{"formula": "amorphous In-Ga-O with In:Ga = 2:1", "case": "In atom (bonded to 6 O at 2.15 to 2.20 Å), pristine, quenched model 6", "xc": "DFT-r2SCAN", "remark": "such values missed their lab check, which had only other elements; a learned potential made the glass; the sign means little, as η is near 1", "¹¹⁵In nuclear quadrupole coupling constant (C_Q) [MHz]": -65, "ηQ": 0.90}
{"formula": "amorphous In-Zn-O with In:Zn = 5:1", "case": "In atom (bonded to 6 O; 3.59 Å from the defect) at interstitial H (charge -1; as H on metal; nearest metals In at 1.9 Å, In at 1.9 Å, In at 3.2 Å, In at 3.2 Å and In at 3.5 Å)", "xc": "HSE06 on r2SCAN geometries", "remark": "such values missed their lab check, which had only other elements; a learned potential made the glass; usually not the lowest form at this charge; includes a lasting rearrangement of the glass", "¹¹⁵In nuclear quadrupole coupling constant (C_Q) [MHz]": -269}
{"formula": "amorphous In-Zn-O with In:Zn = 2:1", "case": "In atom (bonded to 5 O; 3.64 Å from the defect) at an O vacancy with one H 4.4 Å away (charge -1; as H on metal; the missing O was bonded to 2 In and 2 Zn; the metals nearest to the vacant site are In at 1.8 Å, In at 2.0 Å, Zn at 2.2 Å, Zn at 3.2 Å and In at 3.5 Å)", "xc": "HSE06 on r2SCAN geometries", "remark": "such values missed their lab check, which had only other elements; a learned potential made the glass; the structure isn't a minimum in HSE06; it may ionize in a larger cell; metals trap two of the electrons, and in HSE06 such forms are almost never as stable as charge +1", "¹¹⁵In nuclear quadrupole coupling constant (C_Q) [MHz]": -263}
{"formula": "amorphous 10:1:1 indium-gallium-zinc oxide", "case": "In atom (bonded to 5 O; to 6 O without the defect; 2.31 Å from the defect) at an O vacancy (charge 0; the missing O was bonded to 2 In and 1 Ga; nearest metals Ga at 1.5 Å, In at 1.6 Å, In at 2.3 Å, In at 3.2 Å and In at 3.5 Å)", "xc": "LAK on r2SCAN geometries", "remark": "such values missed their lab check, which had only other elements; a learned potential made the glass", "¹¹⁵In nuclear quadrupole coupling constant (C_Q) [MHz]": 226}
{"formula": "amorphous 3:1:1 indium-gallium-zinc oxide", "case": "In atom (bonded to 6 O at 2.12 to 2.30 Å), pristine, quenched model 8", "xc": "HSE06 on r2SCAN geometries", "remark": "such values missed their lab check, which had only other elements; a learned potential made the glass", "¹¹⁵In nuclear quadrupole coupling constant (C_Q) [MHz]": 234}